Simulation summary

| Compound | Symmetry | Case | Theory | Remark | Result |
|---|---|---|---|---|---|
| amorphous Ga-Zn oxide (Ga:Zn = 2:1) | - | O atom (bonded to 3 Ga; 3.28 Å from the defect) at interstitial H (charge -1; as a hydroxyl; nearest metals Zn at 2.4 Å, Ga at 2.4 Å, Ga at 2.4 Å, Zn at 2.5 Å and Ga at 2.6 Å) | HSE06 on r²SCAN geometries | such values missed their lab check; a learned potential made the glass; metals trap two of the electrons; includes a lasting rearrangement of the glass | ¹⁷O quadrupole coupling constant (C_Q) 5.70 MHz |
| antipolar Pbca-HfO2 with 6.25% of the host cations replaced by erbium and 1.56% of the oxygen sites left vacant to compensate | - | in-plane cell vectors of the polar phase's (001) plane scaled by +2% biaxial strain, own orientation of lowest energy, one special quasi-random Hf30Er2O63 cell | PBEsol | not checked against measurements | energy relative to the polar orthorhombic Pca2_1 film -19.8 meV per formula unit |
| monoclinic ZrO2 | P21/c | La on Zr's site next to Ti on Zr's site, charge -2, spin 1/2, about C1 symmetry, nucleus: Zr with 7 O at 2.06 to 2.23 Å, 3.27 Å from the atom with the most spin | r²SCAN on HSE06 geometries | - | Voronoi atomic spin population ρ 0.000 electrons |
| aqueous [Ge(H3SiO4)2(OH)3]⁻ | - | trigonal bipyramidal, singlet, ligand bound by 2 O, protonated at O ×6; ligand, in any protonation state: silicate | ωB97M-V/SMD//B3LYP-D4 with no outer waters | - | ε_HOMO -10.774 eV; LUMO eigenvalue (state may have diffuse character) 0.509 eV; continuum solvation energy -302.7 kJ mol⁻¹; electric dipole moment with respect to the center of mass 1.71 D |
| diamond cubic Si | Fd-3m | complex formed by a Se substitutional and a Ni interstitial (Se(Si)–Ni(i)), lowest formation energy configuration for each q | HSE06 | - | (+2/+1) charge transition level above the VBM at -1.5% hydrostatic volume change 0.452 eV; (+2/+1) charge transition level above the VBM at +1.5% hydrostatic volume change 0.467 eV; thermodynamic transition level +2/+1 above the valence band edge for -2% biaxial strain on (001), in the most stable defect orientation 0.289 eV; thermodynamic transition level +2/+1 above the valence band edge for +2% biaxial strain on (001), in the most stable defect orientation 0.268 eV; ε(+2/+1) − E_VBM for the lowest-energy orientation under [110] uniaxial stress at -1% strain 0.366 eV; ε(+2/+1) − E_VBM for the lowest-energy orientation under [110] uniaxial stress at +1% strain 0.417 eV |
| cleavage of the Si–N bond by aqueous HF2⁻ in the SiF3-NHBH2 cluster model of SiBN | - | 3 extra explicit H2O, [etchant] = 1 M, associative pathway | ωB97M-V/C-PCM//B3LYP-D4 | this method missed its lab check; in ωB97M-V/SMD it lies below a neighboring minimum, so is no barrier from that side | Gibbs energy ΔG of transition state 2 (transfer of hydrogen) relative to the infinitely separated reactants at 25 °C 35.9 kJ mol⁻¹; Gibbs energy of the third transition state relative to the separated reactants (Si-O forms and Si-N breaks, 25 °C) 32.7 kJ/mol |
| wurtzite GaN | P63mc | As on N's site next to Fe on Ga's site, charge +1, spin 2, about C3v symmetry, nucleus: Ga with 4 N at 1.94 to 1.95 Å, 3.25 Å from the atom with the most spin, mean of 6 alike | r²SCAN on HSE06 geometries | may be spin-contaminated; the isotropic part lacks core polarization; in a test radical the isotropic part was over 25% off the all-electron value | A_iso(⁶⁹Ga) 12.0 MHz; b(⁶⁹Ga) (axial hf term, A∥ = a + 2b) 1.55 MHz |
| amorphous indium gallium zinc oxide with an atomic ratio of In:Ga:Zn = 3:1:1 | - | O atom (bonded to 2 In and 2 Zn; 2.97 Å from the defect) at an O vacancy (charge +2; the missing O was bonded to 3 In; nearest metals In at 2.4 Å, In at 2.5 Å, In at 3.0 Å, Zn at 3.1 Å and In at 3.2 Å) | HSE06 on r²SCAN geometries | such values missed their lab check; a learned potential made the glass | ¹⁷O quadrupole coupling constant (C_Q) 2.50 MHz |
| the aqueous cleavage of the Ge-O bond of GeF3-OSi(OH)3 (a cluster model of a silicate of Ge) by F⁻ | - | 3 further explicit waters, etchant at 1 mol/L, associative path | ωB97M-V/SMD//B3LYP-D4 | this method missed its lab check | gas-phase electronic contribution to ΔG‡ at 25 °C -8.5 kJ mol⁻¹; continuum solvation component of the Gibbs free energy barrier at 25 °C 51.8 kJ mol⁻¹; ΔZPVE term in ΔG‡ (25 °C) -3.8 kJ mol⁻¹; thermal enthalpy part of the Gibbs energy barrier at 25 °C 0.3 kJ mol⁻¹; entropy term (-TΔS) of the free energy barrier at 25 °C -1.8 kJ mol⁻¹ |
| F-terminated α-Al2O3(0001) (15.3 F/nm²) | - | top Al atom (originally bonded to 3 O and 3 F) carrying 2 CH3COO (the surface has 2 F fewer), in-plane supercell area: 1.37 nm2 | r²SCAN+rVV10 | - | Bader charge of the Al atom 2.62 e; total Bader charge of the ligands -1.68 e; Δz of the Al atom (positive outward) 1.72 Å; bond length from the Al atom to its nearest bonded surface atom 1.69 Å; number of remaining Al–surface bonds 2 |
| [InBr2(H2O)4]⁺(aq) | - | octahedral structure, 2S + 1 = 1 | B3LYP-D4/C-PCM with no outer waters | - | highest harmonic frequency 3795 cm^-1 |
| 2H-MoSe2 (P63/mmc) with Cl on 1% of the Se sites (3.2×10²⁰ cm⁻³) | - | bulk layered crystal, periodic array of neutral dopants, at the undoped r2SCAN+rVV10 lattice, site symmetry 3m | r²SCAN on r²SCAN+rVV10 geometries | not checked against measurements; another form is close in energy, and other methods may prefer it | spin–orbit coupling (SOC) contribution to the Fermi level position above the conduction band bottom for rigid-band filling of the pure host to the same electron density 0.000 eV |